Within DFT (r2SCAN), tetragonal Zr4PtCu(100) in I422, #97 (6.6 Å thick film) is found to have a mean nearest-neighbour distance of 2.715 Å, a separation of the film's two opposite outermost atomic planes of 4.881 Å and a minimum interatomic distance of 2.641 Å. A slab cut parallel to the (110) plane of EuIn4 (roughly 9 Å in thickness, outermost In sites occupied by Mg) was studied in DFT-PBEsol, where its mean nearest-neighbour distance equals 2.971 Å, its geometric thickness (center to center of the outermost atoms) equals 7.480 Å and its distance from a substituted site to the nearest host atom in the film equals 2.893 Å. Within DFT-PBEsol, rhombohedral RuCoNi2(11-20) in R-3m, #166 (3.8 Å thick film) is found to have a mean nearest-neighbour distance of 2.343 Å, a separation of the film's two opposite outermost atomic planes of 2.413 Å and a minimum interatomic distance of 2.203 Å. Within DFT (r2SCAN), the (111) surface of SrTl3 in Pm-3m (14.1 Å film) is found to have a mean nearest-neighbour distance of 3.424 Å, a separation of the film's two opposite outermost atomic planes of 11.50 Å and a minimum interatomic distance of 3.330 Å. trigonal HfZr2S6(11-20) in P-3m1, #164 (4.7 Å thick film) was studied in DFT (r2SCAN), where its mean nearest-neighbour distance equals 2.482 Å, its separation of the film's two opposite outermost atomic planes equals 2.742 Å and its minimum interatomic distance equals 2.469 Å. Within DFT (r2SCAN), monoclinic Co2PtNi3Al6(100) in P2/m, #10 (6.1 Å thick film) is found to have a mean nearest-neighbour distance of 2.473 Å, a separation of the film's two opposite outermost atomic planes of 4.438 Å and a minimum interatomic distance of 2.430 Å. A 2D slab of rhombohedral lithium hafnium chloride in R-3, #148 (1-layer-thick film) was studied in HSE06+D3, where its mean nearest-neighbour distance equals 2.472 Å, its geometric thickness (center to center of the outermost atoms) equals 2.774 Å and its lattice parameter a equals 6.324 Å. monoclinic GaAlN2(010) in Cm, #8 (4.7 Å thick film) was studied in DFT (r2SCAN), where its mean nearest-neighbour distance equals 1.839 Å, its separation of the film's two opposite outermost atomic planes equals 3.220 Å and its minimum interatomic distance equals 1.784 Å.